Calculated properties

* gas-phase reaction GeMe3(hmds) → GeMe3 + hmds, hmds: bis(trimethylsilyl)amido: PBE0-D3(BJ) Ge-N distance to the leaving ligand in the reactant 1.870 Å, total Wiberg-Mayer bond order to the leaving ligand 0.82, relaxed force constant of the bond that breaks 283 N/m, Bader charge on the leaving ligand in the reactant -0.57 e, electronic dissociation energy to unrelaxed fragments 401 kJ/mol